First-principles data

Within r2SCAN meta-GGA, tetragonal calcium cobalt germanide (CaCo4Ge6) (I-42m, No. 121) is found to have a shear modulus of 68.4 GPa, an E-modulus of 176 GPa, a Poisson's ratio of 0.28, a mass per unit volume of 7.15 g/cm3, a bulk modulus −V(∂P/∂V) of 135 GPa and a universal anisotropy of 2.1.

Within r2SCAN meta-GGA, Ti2PtZn2 (I4/mmm) is found to have an absorption cross section per particle volume (C_abs/V) for a small sphere immersed in water, 400 to 700 nm of 13 μm²/μm³ and an absorption cross section per particle volume (C_abs/V) for a small sphere immersed in water, 700 to 1350 nm of 5.6 μm²/μm³.

cubic intermetallic BaMg3 (Fm-3m, No. 225) was studied in r2SCAN meta-GGA, where its real part ε1 of the complex permittivity for 633 nm light equals -4.6 and its imaginary part of the dielectric constant at a wavelength of 633 nm equals 23.

Within HSE06 hybrid DFT, monoclinic C7H6BNO3 (P21/c, No. 14) is found to have a computed min. direct gap of 4.47 eV and a computed band gap in the presence of spin-orbit coupling of 4.45 eV.

tetragonal intermetallic Y2RhPt (P4/mmm, No. 123) was studied in r2SCAN meta-GGA, where its real part ε1 of the complex permittivity for 633 nm light equals -5.9 and its imaginary part of the dielectric constant at a wavelength of 633 nm equals 10.

orthorhombic intermetallic RhPd5 (Cmmm, No. 65) was studied in r2SCAN meta-GGA, where its width of the hyperbolic region equals 0.00 eV and its average interband dielectric loss factor ε″ over the 800–2500 nm band equals 57.

Within r²SCAN+rVV10, DyCo(CN)6·4H2O (Cmcm) is found to have a Pugh's ductility index (B/G) of 2.81, a speed of longitudinal sound waves of 5.09 km s⁻¹, a transverse acoustic velocity of 2.50 km s⁻¹, an average sound velocity of 2.81 km s⁻¹, a θD of 370 K and a minimum lattice thermal conductivity of 1.1 W m-1 K-1.

Within r2SCAN meta-GGA, orthorhombic copper cadmium tin oxide (CuCdSnO4) (Imma, No. 74) is found to have an abs(m_spin) on Cu (SOC) of 0.67 Bohr magnetons.

RbLi2TeI (I4mm) was studied in r²SCAN+rVV10, where its electron effective mass in the ab plane equals 0.33 m_0 and its c-axis electron effective mass equals 0.43 m_0.

trigonal rubidium lithium manganese hydride (Rb2LiMnH6) (P-3m1, No. 164) was studied in r2SCAN meta-GGA, where its volume equals 14.7 Å³ per atom.

Within r²SCAN+rVV10 shifted to the HSE06 gap, KSbSeS (C2) is found to have a computed E_onset − Eg of 0.19 eV, a threshold energy for direct absorption of 10 per micrometer of 2.76 eV, a direct absorption coefficient at 589 nm of 0.97 per μm and a limiting efficiency of a 0.5-micrometre-thick solar cell based on the direct absorption spectrum of 18.6 %.

Within r2SCAN meta-GGA, hexagonal intermetallic Hf3Ni2PtZn3 (P-62m, No. 189) is found to have an average QTAIM atomic volume of Hf of 14.1 Å3, an average QTAIM atomic volume of Ni of 17.5 Å3, an average QTAIM atomic volume of Pt of 21.6 Å3 and an average QTAIM atomic volume of Zn of 14.3 Å3.

Within r2SCAN meta-GGA, rhombohedral intermetallic LaSc2MgPd4 (R-3m, No. 166) is found to have a D(EF) of 0.66 per eV per atom.

Rb8Rh3O8 (C2/m) was studied in r²SCAN+rVV10, where its intraband plasma frequency equals 0.53 eV, its vF,rms equals 0.62 ×10⁵ m/s, its figure of merit ρ0λ equals 116 ×10⁻¹⁶ Ω m², its smallest principal plasma frequency equals 0.02 eV, its largest principal value of ωp equals 0.88 eV and its resistivity scaling figure of merit ρλ for the best axis equals 42.7 ×10⁻¹⁶ Ω m².

CrNiAs (Pnma) was studied in r2SCAN meta-GGA, where its 4p orbital population per As atom (occupied states) equals 3.9 and its occupied As 4p band center relative to the Fermi level equals -4.96 eV.

rhombohedral potassium neptunium telluride (KNpTe2) (R-3m, No. 166) was studied in r²SCAN+rVV10, where its magnetic moment equals 1.00 μB per atom.

Within r2SCAN meta-GGA, Hf2ZnSi (P21/m) is found to have an interband contribution to ε2 at 0.5 eV of 35, an interband contribution to ε2 at 0.75 eV of 26, an interband contribution to ε2 at 1 eV of 22, an interband contribution to ε2 at 1.25 eV of 20, an interband contribution to ε2 at 1.5 eV of 15 and an interband contribution to ε2 at 2 eV of 16.

Within r²SCAN+rVV10, monoclinic PbSiH2F8 (C2/m, No. 12) is found to have a distance to the convex hull of 71 meV/atom, an E_coh of 4.26 eV/atom, a mass per unit volume of 4.67 g/cm3 and a ΔEf with SOC of -2.589 eV/atom.

Within r2SCAN meta-GGA, orthorhombic intermetallic Ca3Ni2Ga3 (Cmcm, No. 63) is found to have a free-carrier plasma energy without interband screening of 3.43 eV, a lowest of the three principal unscreened plasma energies of 1.54 eV, a first (lowest) plasmon energy of 12.56 eV, a −ε1/ε2 at 633 nm of 0.37, an αs (opaque sample) of 36 % and a T_vis of a 10 nm film of 33 %.

Ag9Ge2O8(NO3) (P1) was studied in r²SCAN shifted to the HSE06 gap, where its computed E_onset − Eg equals 0.38 eV, its threshold energy for direct absorption of 10 per micrometer equals 2.87 eV, its direct absorption coefficient at 589 nm equals 4.4 per μm and its limiting efficiency of a 0.5-micrometre-thick solar cell based on the direct absorption spectrum equals 22.9 %.

Within r2SCAN meta-GGA, monoclinic potassium silver sulfide (K2Ag4S3) (C2/m, No. 12) is found to have a nearest-neighbour bond length d(Ag–S) of 2.48 angstrom and a nearest-neighbour bond length d(K–S) of 3.13 angstrom.

orthorhombic vanadium palladium nitride (V2PdN) (Pmmn, No. 59) was studied in r2SCAN meta-GGA, where its log-log slope of magnetic moment versus volume equals 5.94 and its bulk modulus −V(∂P/∂V) equals 209 GPa.

monoclinic sodium protactinium tin sulfide (Na3PaSn2S6) (C2/m, No. 12) was studied in r2SCAN meta-GGA, where its a-axis hole effective mass equals 0.53 m_0, its hole effective mass along b equals 0.58 m_0 and its effective mass of holes along c* equals 16 m_0.

rhombohedral yttrium palladium telluride (Y2PdTe) (R3m, No. 160) was studied in r²SCAN+rVV10, where its average QTAIM atomic volume of Y equals 16.9 Å3, its average QTAIM atomic volume of Pd equals 33.6 Å3 and its average QTAIM atomic volume of Te equals 40.7 Å3.